Task: estimate the PBE+U result for NaFeHf2F11 (C2/m).
Answer: lattice parameter a 9.188 Å, lattice constant b 6.847 Å, lattice parameter c 7.815 Å and conventional-cell β 115.9 °

Q: What does DFT (PBE) give for Cs2SnClI5 (I4mm) (at 1 GPa)?
A: The lattice parameter a is 8.176 Å, the lattice parameter c is 11.41 Å, the D_calc is 4.590 g/cc, the average nearest-neighbor distance is 3.059 Å, the minimum distance from Cs to its nearest neighbors is 4.053 Å and the largest Cs–ligand distance in the first coordination shell is 4.101 Å.